Computed values

## Mn3Si (Pm-3n), on the lattice of Mo3Si
PET-OMat-S (machine-learned potential) results
lowest optical phonon at the zone centre (negative if imaginary): 48.62 cm⁻¹

## tetragonal CaRu2P2 (No. 139), at the lattice parameters of YbRu2P2
DFT-PBEsol results
lowest optical phonon at the zone centre (negative if imaginary): 171.0 cm⁻¹

## trigonal TaCrC (No. 156), +0.75% (11-20) biaxial strain
DFT-r2SCAN results
lowest optical phonon at the zone centre (negative if imaginary): 184.0 cm⁻¹

## hexagonal YNiGe (No. 194)
PET-OMat-S (machine-learned potential) results
lowest optical phonon at the zone centre (negative if imaginary): -31.31 cm⁻¹

## monoclinic IrSnTe4 (No. 12)
DFT-PBEsol results
lowest optical phonon at the zone centre (negative if imaginary): 56.51 cm⁻¹

## Be2Mg2SeTe3 (R3m)
PET-OMat-S (machine-learned potential) results
lowest optical phonon at the zone centre (negative if imaginary): 30.13 cm⁻¹

## tetragonal CdZn2SSe2 (No. 119)
DFT-PBEsol results
lowest optical phonon at the zone centre (negative if imaginary): 46.50 cm⁻¹

## orthorhombic ordered Si0.5Ge0.125Sn0.375 (No. 25), (010) biaxial strain, ε∥ = +1.6%, ε⊥ = 0
DFT-PBEsol results
lowest optical phonon at the zone centre (negative if imaginary): 63.57 cm⁻¹